Computed values

PtSi2 (space group Pnnm) (spin-orbit: if heavy) was studied in Eliashberg theory (on r2SCAN's linear response, with PBEsol's spin-orbit correction), where its ξ0 (clean limit, r2SCAN + any SOC correction) equals 1393 nm and its λ × mean-squared phonon energy from r2SCAN (SOC correction included, if any) equals 278 meV².
Sr2Rh4IrB4 (space group Fmmm) (spin-orbit: if heavy) was studied in Eliashberg theory (on r2SCAN's linear response, with PBEsol's spin-orbit correction), where its ξ0 (clean limit, r2SCAN + any SOC correction) equals 78 nm, its relative width of the superconducting gap distribution on the Fermi surface in r2SCAN, with any spin-orbit coupling correction equals 88 % and its λ × mean-squared phonon energy from r2SCAN (SOC correction included, if any) equals 956 meV².
ordered Hf0.25Zr0.5Ti0.25N (space group P4/mmm) (spin-orbit: if heavy) was studied in Eliashberg theory (on r2SCAN's linear response, with PBEsol's spin-orbit correction), where its ξ0 (clean limit, r2SCAN + any SOC correction) equals 28 nm, its relative width of the superconducting gap distribution on the Fermi surface in r2SCAN, with any spin-orbit coupling correction equals 51 % and its λ × mean-squared phonon energy from r2SCAN (SOC correction included, if any) equals 1155 meV².
Within Eliashberg theory (on r2SCAN's linear response, with PBEsol's spin-orbit correction), Li2PtGe3 (space group P63/mmc) (spin-orbit: if heavy) is found to have a ξ0 (clean limit, r2SCAN + any SOC correction) of 2064 nm and a λ × mean-squared phonon energy from r2SCAN (SOC correction included, if any) of 107 meV².
PdTe2 (space group Pa-3) (spin-orbit: if heavy) was studied in Eliashberg theory (on r2SCAN's linear response, with PBEsol's spin-orbit correction), where its ξ0 (clean limit, r2SCAN + any SOC correction) equals 52 nm and its λ × mean-squared phonon energy from r2SCAN (SOC correction included, if any) equals 116 meV².
Hf3Si (space group Pm-3n) (spin-orbit: if heavy) was studied in Eliashberg theory (on r2SCAN's linear response, with PBEsol's spin-orbit correction), where its ξ0 (clean limit, r2SCAN + any SOC correction) equals 24 nm, its relative width of the superconducting gap distribution on the Fermi surface in r2SCAN, with any spin-orbit coupling correction equals 38 % and its λ × mean-squared phonon energy from r2SCAN (SOC correction included, if any) equals 207 meV².
TaSi2P4 (space group P63/mmc) was studied in Eliashberg theory (on r2SCAN's linear response, with PBEsol's spin-orbit correction), where its ξ0 (clean limit, r2SCAN + any SOC correction) equals 39 nm, its λ × mean-squared phonon energy from r2SCAN (SOC correction included, if any) equals 329 meV² and its ω_log (r2SCAN, with any SOC correction) equals 11.6 meV.
YPb3 (space group Pm-3m) (spin-orbit: if heavy) was studied in Eliashberg theory (on r2SCAN's linear response, with PBEsol's spin-orbit correction), where its ξ0 (clean limit, r2SCAN + any SOC correction) equals 59 nm, its relative width of the superconducting gap distribution on the Fermi surface in r2SCAN, with any spin-orbit coupling correction equals 30 % and its λ × mean-squared phonon energy from r2SCAN (SOC correction included, if any) equals 65 meV².
ScTi2W2MoC6 (space group R3m) (spin-orbit: if heavy) was studied in Eliashberg theory (on r2SCAN's linear response, with PBEsol's spin-orbit correction), where its ξ0 (clean limit, r2SCAN + any SOC correction) equals 70 nm, its relative width of the superconducting gap distribution on the Fermi surface in r2SCAN, with any spin-orbit coupling correction equals 85 % and its λ × mean-squared phonon energy from r2SCAN (SOC correction included, if any) equals 956 meV².
CaYOsIr3 (space group R3m) (spin-orbit: if heavy) was studied in Eliashberg theory (on r2SCAN's linear response, with PBEsol's spin-orbit correction), where its ξ0 (clean limit, r2SCAN + any SOC correction) equals 27 nm, its relative width of the superconducting gap distribution on the Fermi surface in r2SCAN, with any spin-orbit coupling correction equals 63 % and its λ × mean-squared phonon energy from r2SCAN (SOC correction included, if any) equals 138 meV².
Within Eliashberg theory (on r2SCAN's linear response, with PBEsol's spin-orbit correction), Hf2Nb3Cu2 (space group I4/mmm) (spin-orbit: if heavy) is found to have a ξ0 (clean limit, r2SCAN + any SOC correction) of 45 nm, a relative width of the superconducting gap distribution on the Fermi surface in r2SCAN, with any spin-orbit coupling correction of 66 % and a λ × mean-squared phonon energy from r2SCAN (SOC correction included, if any) of 228 meV².
ordered Hf0.5Ti0.5N (space group R-3m) (spin-orbit: if heavy) was studied in Eliashberg theory (on r2SCAN's linear response, with PBEsol's spin-orbit correction), where its ξ0 (clean limit, r2SCAN + any SOC correction) equals 50 nm, its relative width of the superconducting gap distribution on the Fermi surface in r2SCAN, with any spin-orbit coupling correction equals 48 % and its λ × mean-squared phonon energy from r2SCAN (SOC correction included, if any) equals 1081 meV².
Within Eliashberg theory (on r2SCAN's linear response, with PBEsol's spin-orbit correction), V6IrSi (space group Pm-3) (spin-orbit: if heavy) is found to have a ξ0 (clean limit, r2SCAN + any SOC correction) of 11 nm, a relative width of the superconducting gap distribution on the Fermi surface in r2SCAN, with any spin-orbit coupling correction of 39 % and a λ × mean-squared phonon energy from r2SCAN (SOC correction included, if any) of 630 meV².
Within Eliashberg theory (on r2SCAN's linear response, with PBEsol's spin-orbit correction), Ta2Si2P5 (space group R3m) (spin-orbit: if heavy) is found to have a ξ0 (clean limit, r2SCAN + any SOC correction) of 92 nm, a relative width of the superconducting gap distribution on the Fermi surface in r2SCAN, with any spin-orbit coupling correction of 58 % and a λ × mean-squared phonon energy from r2SCAN (SOC correction included, if any) of 316 meV².
Within Eliashberg theory (on r2SCAN's linear response, with PBEsol's spin-orbit correction), ordered BaAlSn0.25Si0.75 (space group P-6m2) (spin-orbit: if heavy) is found to have a ξ0 (clean limit, r2SCAN + any SOC correction) of 38 nm, a relative width of the superconducting gap distribution on the Fermi surface in r2SCAN, with any spin-orbit coupling correction of 27 % and a λ × mean-squared phonon energy from r2SCAN (SOC correction included, if any) of 183 meV².
Sr3CaAl2Ir2SbAsO6 (space group P4mm) was studied in Eliashberg theory (on r2SCAN's linear response, with PBEsol's spin-orbit correction), where its ξ0 (clean limit, r2SCAN + any SOC correction) equals 24 nm, its λ × mean-squared phonon energy from r2SCAN (SOC correction included, if any) equals 225 meV² and its ω_log (r2SCAN, with any SOC correction) equals 7.0 meV.
ordered SnSb0.5As0.5 (space group R-3m) (spin-orbit: if heavy) was studied in Eliashberg theory (on r2SCAN's linear response, with PBEsol's spin-orbit correction), where its ξ0 (clean limit, r2SCAN + any SOC correction) equals 791 nm, its relative width of the superconducting gap distribution on the Fermi surface in r2SCAN, with any spin-orbit coupling correction equals 21 % and its λ × mean-squared phonon energy from r2SCAN (SOC correction included, if any) equals 86 meV².
Mg2HfB6 (space group P6/mmm) (spin-orbit: if heavy) was studied in Eliashberg theory (on r2SCAN's linear response, with PBEsol's spin-orbit correction), where its ξ0 (clean limit, r2SCAN + any SOC correction) equals 491 nm, its relative width of the superconducting gap distribution on the Fermi surface in r2SCAN, with any spin-orbit coupling correction equals 472 % and its λ × mean-squared phonon energy from r2SCAN (SOC correction included, if any) equals 1611 meV².
Within Eliashberg theory (on r2SCAN's linear response, with PBEsol's spin-orbit correction), LuB (space group R-3m) (spin-orbit: if heavy) is found to have a ξ0 (clean limit, r2SCAN + any SOC correction) of 1074 nm and a λ × mean-squared phonon energy from r2SCAN (SOC correction included, if any) of 599 meV².
Within Eliashberg theory (on r2SCAN's linear response, with PBEsol's spin-orbit correction), HfTi4N5 (space group I4/m) (spin-orbit: if heavy) is found to have a ξ0 (clean limit, r2SCAN + any SOC correction) of 35 nm, a relative width of the superconducting gap distribution on the Fermi surface in r2SCAN, with any spin-orbit coupling correction of 38 % and a λ × mean-squared phonon energy from r2SCAN (SOC correction included, if any) of 1232 meV².
Au2InSb (space group Pm) was studied in Eliashberg theory (on r2SCAN's linear response, with PBEsol's spin-orbit correction), where its ξ0 (clean limit, r2SCAN + any SOC correction) equals 264 nm, its λ × mean-squared phonon energy from r2SCAN (SOC correction included, if any) equals 62 meV² and its ω_log (r2SCAN, with any SOC correction) equals 7.2 meV.
Within Eliashberg theory (on r2SCAN's linear response, with PBEsol's spin-orbit correction), BaPtSi2P (space group I4mm) (spin-orbit: if heavy) is found to have a ξ0 (clean limit, r2SCAN + any SOC correction) of 622 nm and a λ × mean-squared phonon energy from r2SCAN (SOC correction included, if any) of 281 meV².
LiIn2Pb (space group P4/mmm) (spin-orbit: if heavy) was studied in Eliashberg theory (on r2SCAN's linear response, with PBEsol's spin-orbit correction), where its ξ0 (clean limit, r2SCAN + any SOC correction) equals 356 nm, its relative width of the superconducting gap distribution on the Fermi surface in r2SCAN, with any spin-orbit coupling correction equals 24 % and its λ × mean-squared phonon energy from r2SCAN (SOC correction included, if any) equals 70 meV².
Within Eliashberg theory (on r2SCAN's linear response, with PBEsol's spin-orbit correction), Hf5Zr2N2 (space group C2/m) is found to have a ξ0 (clean limit, r2SCAN + any SOC correction) of 27 nm, a λ × mean-squared phonon energy from r2SCAN (SOC correction included, if any) of 371 meV² and an ω_log (r2SCAN, with any SOC correction) of 13.8 meV.